DFT results

crystal; system; functional; remark; mean F-La ICOHP for added F bonded to 2 La [eV]; mean F-La bond order (ICOBI) for added F bonded to 2 La
fluorinated h-La2O3(0001) with F, rearranged, at 6.7 adsorbed HF per nm²; surface unit cell of 1.20 nm²; r2SCAN+rVV10; "a rebuilt layer, which a real surface needn't reach; from a provisional projection"; -3.26; 0.38